Simulation summary

Formula  System  Functional  Remark  Result
elementary step Ir(cyclo[C(CHCH$_3$)CHCHCHCH])(COD)* → Ir(COD)* + cyclo[C(CHCH$_3$)CHCHCHCH]* over Ir(111)  cod: 1,5-cyclooctadiene  harmonic transition-state theory on rev-vdW-DF2  this method missed its lab check on barriers  log10 of the forward rate constant in s⁻¹ at 200 °C 9.9; log10 of the forward rate constant in s⁻¹ at 300 °C 10.6; log10 of the forward rate constant in s⁻¹ at 400 °C 11.0; log10 k$_b$ (s⁻¹ per site, unit coverages) at 300 °C 5.1
reaction Ru(C6H6)(tmm)* + O* → Ru(CH2C(CH)CH2)(C6H6)* + OH* on Ru(0001)  tmm: trimethylenemethane  harmonic transition-state theory on RPBE//rev-vdW-DF2  -  log10 of the forward rate constant in s⁻¹ at 200 °C, per site at unit coverages 0.1; log10 of the forward rate constant in s⁻¹ at 300 °C, per site at unit coverages 2.2; log10 of the forward rate constant in s⁻¹ at 400 °C, per site at unit coverages 3.7; log10 k$_b$ (s⁻¹ per site, unit coverages) at 300 °C -10.2
reaction Mo((CH3)3CN)* + O* → Mo(CH3C(CH2)(CH3)N)* + OH* on Mo(321)  -  harmonic transition-state theory on rev-vdW-DF2  this method missed its lab check on barriers  log10 of the forward rate constant in s⁻¹ at 200 °C, per site at unit coverages -4.1; log10 of the forward rate constant in s⁻¹ at 300 °C, per site at unit coverages -1.3; log10 of the forward rate constant in s⁻¹ at 400 °C, per site at unit coverages 0.7; log10 k$_b$ (s⁻¹ per site, unit coverages) at 300 °C 1.5
CHCHCHCHCHCH$_2$CHC(a) → CHCHCHCHCHCHCHC(a) + H(a) on the Al-terminated (001) face of θ-CuAl$_2$  -  harmonic transition-state theory on optB88-vdW//rev-vdW-DF2  the same calculation in rev-vdW-DF2 missed its lab check on barriers  log10 of the forward rate constant in s⁻¹ at 200 °C 3.6; log10 of the forward rate constant in s⁻¹ at 300 °C 5.4; log10 of the forward rate constant in s⁻¹ at 400 °C 6.6; log10 k$_b$ (s⁻¹ per site, unit coverages) at 300 °C 5.0